gas-phase dissociative electron attachment e⁻ + Hf(vinyl)(OMe)3 → Hf(vinyl)(OMe)2 + OCH3⁻ / ωB97M-V//ωB97X-D3(BJ) (remark: not checked against measurements) / thermochemical onset at 0 K: 3.80 eV
gas-phase ion-pair formation e⁻ + Zr(MeCp)Me(OMe) → Zr(MeCp)(OMe)⁺ + CH3⁻ + e⁻ / r2SCAN-D4//ωB97X-D3(BJ) (remark: not checked against measurements) / thermochemical onset at 0 K: 8.62 eV
ion-pair production in the gas phase (e + SnClI → SnCl⁺ + I⁻ + e) / B2GP-PLYP-D3(BJ)//ωB97X-D3(BJ) (remark: not checked against measurements) / thermochemical onset at 0 K: 6.98 eV
electron-impact dissociative attachment of H3PO4 gas forming HOPO2OH and H⁻, parent molecule: phosphoric acid / r2SCAN-D4//ωB97X-D3(BJ) (remark: not checked against measurements) / thermochemical onset at 0 K: 3.72 eV
reaction RuH2(CO)2(g) + e⁻ → RuH(CO)2⁻(g) + H(g) / r2SCAN-D4//ωB97X-D3(BJ) (remark: not checked against measurements) / thermochemical onset at 0 K: 1.11 eV
O atom loss on electron ionization of gaseous RhOI2 leaving a rearranged RhI2⁺ cation and 2 free electrons / CCSD(T)//ωB97X-D3(BJ) (remark: not checked against measurements; a large triples correction) / thermochemical onset at 0 K: 12.66 eV
gas-phase dissociative electron attachment e⁻ + GaH2(SiMe3) → GaH2 + SiMe3⁻ / B2GP-PLYP-D3(BJ)//ωB97X-D3(BJ) (remark: not checked against measurements) / thermochemical onset at 0 K: 2.20 eV
gas-phase electron-impact dissociative ionization HBr + e⁻ → Br⁺ + H + 2e⁻ / ωB97M-V//ωB97X-D3(BJ) (remark: not checked against measurements) / thermochemical onset at 0 K: 15.33 eV
the gas-phase dissociative electron attachment e⁻ + TiCl3(NH3) → TiCl2(NH3) + Cl⁻ / CCSD(T)//ωB97X-D3(BJ) (remark: not checked against measurements; some of this molecule's thresholds have a large triples correction) / thermochemical onset at 0 K: 1.06 eV
the gas-phase ion-pair formation e⁻ + nBuNH2 → nPr⁻ + CH2NH2⁺ + e⁻, parent molecule: butylamine / CCSD(T)//ωB97X-D3(BJ) (remark: not checked against measurements) / thermochemical onset at 0 K: 9.71 eV
the gas-phase dissociative ionization e⁻ + LuMe → Lu + CH3⁺ + 2 e⁻ / B2GP-PLYP-D3(BJ)//ωB97X-D3(BJ) (remark: not checked against measurements; an atom's spin-orbit lowering may be too small) / thermochemical onset at 0 K: 12.99 eV
the gas-phase dissociative electron attachment e⁻ + W(CF3)F5 → W(CF3)F4 + F⁻ / r2SCAN-D4//ωB97X-D3(BJ) (remark: not checked against measurements) / thermochemical onset at 0 K: 1.47 eV
gas-phase dissociative electron attachment e⁻ + Mo(O)MeCl → MoMeCl⁻ + O / r2SCAN-D4//ωB97X-D3(BJ) (remark: not checked against measurements) / thermochemical onset at 0 K: 5.31 eV
gas-phase dissociative electron attachment e⁻ + BH2Et → BH2 + C2H5⁻ / PBE0-D3(BJ)//ωB97X-D3(BJ) (remark: not checked against measurements) / thermochemical onset at 0 K: 4.62 eV
electron-impact dissociative attachment of SnF(OH)2 gas forming Sn(OH)2 and F⁻ / B2GP-PLYP-D3(BJ)//ωB97X-D3(BJ) (remark: not checked against measurements) / thermochemical onset at 0 K: -0.57 eV
gas-phase dissociative electron attachment e⁻ + Sn(O)Me2 → Sn(O)Me⁻ + CH3 / ωB97M-V//ωB97X-D3(BJ) (remark: not checked against measurements) / thermochemical onset at 0 K: 0.08 eV
the gas-phase ion-pair formation e⁻ + Zr(SH)2 → Zr(SH)⁺ + SH⁻ + e⁻ / ωB97M-V//ωB97X-D3(BJ) (remark: not checked against measurements; a ground state's spin is unsure) / thermochemical onset at 0 K: 8.14 eV
gas-phase dissociative electron attachment e⁻ + SiH(NHtBu)2 → Si(NHtBu)2 + H⁻ / PBE0-D3(BJ)//ωB97X-D3(BJ) (remark: not checked against measurements) / thermochemical onset at 0 K: 1.19 eV
gas-phase dissociative electron attachment e⁻ + HfF4(NCMe) → HfF3(NCMe)⁻ + F, NCMe: acetonitrile / PBE0-D3(BJ)//ωB97X-D3(BJ) (remark: not checked against measurements) / thermochemical onset at 0 K: 5.16 eV
gas-phase ion-pair formation e⁻ + CoCl2(NMe3) → CoCl(NMe3)⁺ + Cl⁻ + e⁻ / r2SCAN-D4//ωB97X-D3(BJ) (remark: not checked against measurements) / thermochemical onset at 0 K: 7.26 eV
gas-phase dissociative electron attachment e⁻ + TiCp2Me2 → TiCp2Me + CH3⁻ / PBE0-D3(BJ)//ωB97X-D3(BJ) (remark: not checked against measurements) / thermochemical onset at 0 K: 1.71 eV
the gas-phase dissociative electron attachment e⁻ + ZrS2 → ZrS + S⁻ / PBE0-D3(BJ)//ωB97X-D3(BJ) (remark: not checked against measurements; a ground state's spin is unsure) / thermochemical onset at 0 K: 3.05 eV
gas-phase ion-pair formation e⁻ + InMe3(NHMe2) → InMe3⁻ + HNMe2⁺ + e⁻ / PBE0-D3(BJ)//ωB97X-D3(BJ) (remark: not checked against measurements) / thermochemical onset at 0 K: 8.56 eV
dissociative electron attachment to gas-phase SiF2(NH3) producing SiF2⁻ and NH3 / PBE0-D3(BJ)//ωB97X-D3(BJ) (remark: not checked against measurements) / thermochemical onset at 0 K: 0.27 eV